Simulation summary

r2SCAN+rVV10 with HSE06 band edges predicts that α-Al(100) on cubic KHgF3(100) (remark: this method failed a lab check: a barrier's change between two metals on one substrate) has an n-type SBH of -0.417 eV and a p-type SBH of 2.58 eV.

r2SCAN+rVV10 predicts that Fm-3m Ir(111) on P21/c MoO2(010) has an interfacial work of separation of 2.46 J/m², a shortest nearest-neighbour distance across the interface of 2.00 Å and a V_CPD of -0.573 eV.

r2SCAN+rVV10 with HSE06 band edges predicts that L12-ordered CuAu3(111) on SiO2(101) (P41212) (remark: this method failed a lab check: a barrier's change between two metals on one substrate) has an n-type SBH of 3.67 eV and a p-type SBH of 3.89 eV.

r2SCAN gives amorphous SiO2/HfO2 with a mixed-oxide dipole layer (75% Nb, 25% Ti) (remark: a learned potential made the glass) an extra thickness of 3.16 Å and an excess energy per cation over the crystalline oxide of 0.058 eV.

r2SCAN+rVV10 predicts that cubic GaP(100) with a cubic ScAs(100) overlayer has a shortest nearest-neighbour distance across the interface of 2.71 Å and an interfacial dipole of -0.497 eV.

r2SCAN+rVV10 with HSE06 band edges predicts that Pm-3m RuAl(100) on R-3 Te4O9(0001) (remark: this method failed a lab check: a barrier's change between two metals on one substrate) has an n-type SBH of 1.53 eV and a p-type SBH of 2.09 eV.

r2SCAN+rVV10 with HSE06 band edges predicts that the rhombohedral Ga2O3(10-11)/orthorhombic GeSe(100) interface has a valence band offset of the film with respect to the substrate of -3.69 eV and a conduction band offset of the film with respect to the substrate of -0.392 eV.

r2SCAN+rVV10 gives tetragonal MgF2(101) with an orthorhombic Gd3GaO6(110) overlayer an interfacial work of separation of 0.730 J/m², a shortest nearest-neighbour distance across the interface of 2.06 Å and an interfacial dipole of -0.831 eV.

r2SCAN+rVV10 with HSE06 band edges gives the orthorhombic GeS(100)/cubic InAs(110) interface a valence band offset of the film with respect to the substrate of 0.0430 eV and a conduction band offset of the film with respect to the substrate of 1.44 eV.

r2SCAN+rVV10 gives cubic NaCl(100) with an orthorhombic K2PtS2(011) overlayer an interfacial work of separation of 0.250 J/m², a shortest nearest-neighbour distance across the interface of 3.18 Å and an interfacial dipole of -0.0826 eV.

r2SCAN+rVV10 predicts that cubic MgS(100) with an α-Al(100) overlayer has a shortest nearest-neighbour distance across the interface of 2.52 Å and an interfacial dipole of 0.405 eV.

r2SCAN+rVV10 with HSE06 band edges predicts that the cubic Y3Al5O12(110)/half-Heusler NbFeSb(110) interface has a valence band offset of the film with respect to the substrate of -3.56 eV and a conduction band offset of the film with respect to the substrate of 1.43 eV.

r2SCAN+rVV10 with HSE06 band edges gives face-centered cubic Au(111) on orthorhombic Ca2Sn(001) (remark: this method failed a lab check: a barrier's change between two metals on one substrate) an n-type SBH of 0.542 eV and a p-type SBH of -0.163 eV.

r2SCAN+rVV10 gives Pm-3m NbRh3(110) on Fm-3m CaF2(110) a shortest nearest-neighbour distance across the interface of 2.13 Å and an interfacial dipole of 1.91 eV.

dielectric-dependent PBE0 gives Ga0.6Si0.4O1.03N0.44 in contact with GaN (remark: a learned potential made the glass) a theoretical Eg (insulator) of 4.83 eV.

r2SCAN+rVV10 gives P63/mmc Er(0001) on P63/mmc WS2(0001) a shortest nearest-neighbour distance across the interface of 2.69 Å and an interfacial dipole of -1.21 eV.